Simulation summary

When interstitial N in bixbyite In2O3 (Ia-3) (charge +2, spin 1/2, about C1 symmetry) is calculated with HSE06, the total net spin on indium atoms is 0.02 electrons, the total net spin on nitrogen atoms is 0.65 electrons and the total net spin on oxygen atoms is 0.33 electrons.
We ran r2SCAN on HSE06 geometries on N on the P site next to a P vacancy (N_P–V_P) in indium(III) phosphide (InP) (0 charge state, S = 1/2, symmetry close to C1) (remark: this charge is never the stable one) and found that its total net spin on indium atoms is 0.57 electrons, its total net spin on nitrogen atoms is 0.09 electrons and its total net spin on phosphorus atoms is 0.34 electrons.